DFT results

## (11-20) HfTi2MoN4 surface in P-3m1, trigonal, thickness t = 5.9 Å
r2SCAN meta-GGA results
remark: doubtful: the cells may differ in a second way, such as a distortion that only some of them made, so their differences needn't come from the stated change
γ_surf: 2.1 J/m^2

## LiCl in F-43m, cubic, lithium-site zinc, on 1 of 27 sublattice sites
AM05 results
total spin moment ms of the cell: 0.999 μ_B
maximum local spin moment: 0.355 μ_B